Calculated properties

MgBC (No. 187), Cl on the B site (Cl_B), doped with 25% chlorine | PBEsol | mean dopant–neighbour distance over the 3 closest atoms 2.518 angstrom | relative change in volume per atom 24.51 %
germanium(IV) selenide (No. 164), P on the Se site (P_Se), doped with 25% phosphorus | rev-vdW-DF2 (remark: doubtful) | mean dopant–neighbour distance over the 3 closest atoms 2.457 angstrom | relative change in volume per atom -2.895 %
MoSSe (No. 187), P on the S site (P_S), doped with 25% phosphorus | r2SCAN+D3(BJ) (remark: doubtful: the k-mesh, or the interpolation on it, may be too coarse) | mean dopant–neighbour distance over the 3 closest atoms 2.414 angstrom
ordered MoSe0.5Te1.5 (No. 156), As on the Te site (As_Te) (site 3 of 3), doped with 16.7% arsenic | rev-vdW-DF2 | mean dopant–neighbour distance over the 3 closest atoms 2.508 angstrom | relative change in volume per atom -3.895 %
Ba5Al5Pb (No. 187), In on the Al site (In_Al) (3-fold site), 1/15 substitution | r2SCAN | mean dopant–neighbour distance over the 3 closest atoms 2.839 angstrom | relative change in volume per atom 0.690 %
HfMoN2 (No. 174), Zr on the Hf site (Zr_Hf) (3-fold site), doped with 16.7% zirconium | r2SCAN (remark: doubtful) | mean dopant–neighbour distance over the 3 closest atoms 2.121 angstrom
ZrSn3S8 (No. 12), Sb on the S site (Sb_S) (site 3 of 4), doped with 6.25% antimony | r2SCAN+D3(BJ) | mean dopant–neighbour distance over the 3 closest atoms 2.751 angstrom | relative change in volume per atom 6.077 %
PtPdSe4 (No. 14), P on the Se site (P_Se) (site 2 of 2), 1/16 substitution | rev-vdW-DF2 | mean dopant–neighbour distance over the 3 closest atoms 2.374 angstrom | relative change in volume per atom -7.323 %
Ge4SSe2Te (No. 6), Sb on the Se site (Sb_Se) (site 2 of 2), doped with 12.5% antimony | rev-vdW-DF2 | mean dopant–neighbour distance over the 3 closest atoms 2.767 angstrom | relative change in volume per atom -0.137 %
ZrSnS4 (No. 10), As on the S site (As_S) (next to 1 Sn and 2 Zr), 1/16 substitution | rev-vdW-DF2 (remark: doubtful: the result may have an error that comes from the set-up or the analysis) | mean dopant–neighbour distance over the 3 closest atoms 2.875 angstrom
AuAgTe4 (No. 13), S on the Te site (S_Te) (3-fold site), 1/16 substitution | PBEsol | mean dopant–neighbour distance over the 3 closest atoms 2.501 angstrom
NbVMoO8 (No. 8), F on the O site (F_O) (site 5 of 8), doped with 12.5% fluorine | r2SCAN | mean dopant–neighbour distance over the 3 closest atoms 2.094 angstrom | relative change in volume per atom 1.720 %